Computed values

We ran r2SCAN on Mg3Pt3CuZn2 in P-62m and found that its electric field gradient V<sub>zz</sub> at Mg is 0.68 ×10²¹ V/m², its EFG asymmetry (Mg) is 0.12, its unsigned quadrupole coupling constant (QCC) of Mg is 3.28 MHz, its max. NQR freq. (Mg) is 0.981 MHz, its electric field gradient V<sub>zz</sub> at Cu is 4.34 ×10²¹ V/m² and its EFG asymmetry (Cu) is 0.00.

We ran r2SCAN+U on RbMnF<sub>4</sub> in P2<sub>1</sub>/c and found that its electric field gradient V<sub>zz</sub> at Rb is 3.88 ×10²¹ V/m², its EFG asymmetry (Rb) is 0.70, its unsigned quadrupole coupling constant (QCC) of Rb is 12.5 MHz and its max. NQR freq. (Rb) is 6.75 MHz.

We ran r2SCAN on SrPt<sub>3</sub>Ge<sub>2</sub> in P6<sub>3</sub>/mmc and found that its electric field gradient V<sub>zz</sub> at Sr is -2.46 ×10²¹ V/m², its EFG asymmetry (Sr) is 0.00, its unsigned quadrupole coupling constant (QCC) of Sr is 18.1 MHz, its max. NQR freq. (Sr) is 3.02 MHz, its electric field gradient V<sub>zz</sub> at Ge is 7.84 ×10²¹ V/m² and its EFG asymmetry (Ge) is 0.00.

We ran r2SCAN+rVV10 on MnZrS<sub>4</sub> in P2/m and found that its electric field gradient V<sub>zz</sub> at Mn is 1.62 ×10²¹ V/m², its EFG asymmetry (Mn) is 0.77, its unsigned quadrupole coupling constant (QCC) of Mn is 12.9 MHz, its max. NQR freq. (Mn) is 3.55 MHz, its electric field gradient V<sub>zz</sub> at Zr is -2.38 ×10²¹ V/m² and its EFG asymmetry (Zr) is 0.29.

When Cs<sub>2</sub>NaGdI<sub>6</sub> in Fm-3m is calculated with r2SCAN+rVV10, the electric field gradient V<sub>zz</sub> at Cs is 0.00 ×10²¹ V/m², the electric field gradient V<sub>zz</sub> at Na is 0.00 ×10²¹ V/m², the electric field gradient V<sub>zz</sub> at Gd is 0.00 ×10²¹ V/m², the electric field gradient V<sub>zz</sub> at I is 11.8 ×10²¹ V/m², the EFG asymmetry (I) is 0.00 and the unsigned quadrupole coupling constant (QCC) of I is 197 MHz.

We ran r2SCAN on Hg2CdF6 in P42/mnm and found that its electric field gradient V<sub>zz</sub> at Cd is 6.17 ×10²¹ V/m² and its EFG asymmetry (Cd) is 0.05.

We ran r2SCAN on pyrite-type SiN<sub>2</sub> and found that its electric field gradient V<sub>zz</sub> at Si is 0.099 ×10²¹ V/m², its EFG asymmetry (Si) is 0.00, its electric field gradient V<sub>zz</sub> at N is 9.64 ×10²¹ V/m², its EFG asymmetry (N) is 0.00, its unsigned quadrupole coupling constant (QCC) of N is 4.76 MHz and its max. NQR freq. (N) is 3.57 MHz.

When ZnMnO(AsO4) in Pnma is calculated with r2SCAN+U, the electric field gradient V<sub>zz</sub> at Zn is -9.33 ×10²¹ V/m², the EFG asymmetry (Zn) is 0.80, the unsigned quadrupole coupling constant (QCC) of Zn is 27.5 MHz, the max. NQR freq. (Zn) is 7.53 MHz, the electric field gradient V<sub>zz</sub> at Mn is -1.72 ×10²¹ V/m² and the EFG asymmetry (Mn) is 1.